DFT results

Q: What does LDA give for α-In₂Se₃-type monolayer Al₂SSe₂ (S-Al-Se-Al-Se, bottom to top) (the polar form is the one with its fourfold metal below, in a form that is polar, but stacked as AbBaC, on its own relaxed lattice) (remark: not checked against measurements)?
A: The energy relative to the polar form is -3.76 meV per 5-atom cell.

Task: estimate the r2SCAN+rVV10 result for monolayer α-In₂Se₃-type In₂Se₂Te whose planes run Se, In, Se, In, Te from the bottom (the polar form is the one with its fourfold metal below, in a form with sixfold metals and the middle anion off-centre, on its own relaxed lattice) (remark: not checked against measurements; rough, as the gap is nearly or fully closed).
Answer: energy relative to the polar form 38.77 meV per 5-atom cell

Q: What does LDA give for an α-In2Se3-type monolayer of Ga2S2Se (S-Ga-Se-Ga-S from the bottom) (in a form that is polar, but stacked as AbBaC, on the polar form's lattice) (remark: not checked against measurements; the gap closes away from the polar form, so it's sensitive to the k-mesh)?
A: The energy relative to the polar form is 4.09 meV per 5-atom cell.

Q: What does LDA give for an α-In2Se3-type monolayer of Al2SeTe2 (Te-Al-Se-Al-Te from the bottom) (in a form with sixfold metals and the middle anion centred (AbCaB), on its own relaxed lattice) (remark: not checked against measurements; the gap closes away from the polar form, so it's sensitive to the k-mesh)?
A: The energy relative to the polar form is 276.00 meV per 5-atom cell.

Task: estimate the r2SCAN+rVV10 result for monolayer α-In₂Se₃-type In₂S₂Se whose planes run S, In, S, In, Se from the bottom (the polar form is the one with its fourfold metal below, lowest form kept from a search in a 3×1 cell, on the polar form's lattice, space group P1) (remark: not checked against measurements; only roughly relaxed, and may have returned to the polar or another known form).
Answer: energy relative to the polar form -9.00 meV per 5-atom cell, magnitude of the electrostatic potential step across it 0.02 V and thickness between its outer atomic planes 6.25 Å